{"formula": "ordered YbZr0.75Ti0.25O3", "sg": "P-1", "xc": "r2SCAN", "modulus of elasticity in shear [GPa]": 84, "elastic modulus [GPa]": 218}
{"formula": "Zr3Te8O22", "sg": "P-1", "xc": "r2SCAN", "modulus of elasticity in shear [GPa]": 22, "elastic modulus [GPa]": 52}
{"formula": "AgIn5Hf2(BO3)8", "sg": "P63/m", "xc": "r2SCAN", "modulus of elasticity in shear [GPa]": 50, "elastic modulus [GPa]": 134}
{"formula": "Gd2YO3ClF2", "sg": "P-3m1", "xc": "r²SCAN+rVV10", "modulus of elasticity in shear [GPa]": 38, "elastic modulus [GPa]": 96}
{"formula": "Mg2Cr3N5", "sg": "Cmc21", "xc": "r2SCAN", "modulus of elasticity in shear [GPa]": 55, "elastic modulus [GPa]": 148}
{"formula": "LaTa8C8", "sg": "Cmmm", "xc": "r2SCAN", "modulus of elasticity in shear [GPa]": 76, "elastic modulus [GPa]": 198}
{"formula": "Al2Te3 (aluminum telluride)", "sg": "C2/m", "xc": "r²SCAN+D4", "modulus of elasticity in shear [GPa]": 8, "elastic modulus [GPa]": 19}
{"formula": "Ni2SnO4", "sg": "Fd-3m", "xc": "r²SCAN+U", "modulus of elasticity in shear [GPa]": 60, "elastic modulus [GPa]": 162}
{"formula": "TaSe2Br2", "sg": "C2/m", "xc": "r²SCAN+D4", "modulus of elasticity in shear [GPa]": 15, "elastic modulus [GPa]": 37}
{"formula": "titanite-type CaSi2O5", "sg": "C2/c", "xc": "r2SCAN", "modulus of elasticity in shear [GPa]": 77, "elastic modulus [GPa]": 201}
{"formula": "ScTcN2", "sg": "Pnma", "xc": "r2SCAN", "modulus of elasticity in shear [GPa]": 166, "elastic modulus [GPa]": 410}
{"formula": "Zn2PdO4", "sg": "P4122", "xc": "r2SCAN", "modulus of elasticity in shear [GPa]": 60, "elastic modulus [GPa]": 163}